{"formula": "Na3AsS4", "sg": "P-421c", "xc": "DFT-PBE", "theoretical lowest direct bandgap [eV]": 1.495}
{"formula": "CsAu", "sg": "Pm-3m", "xc": "HSE06+D3(BJ)", "theoretical lowest direct bandgap [eV]": 1.586}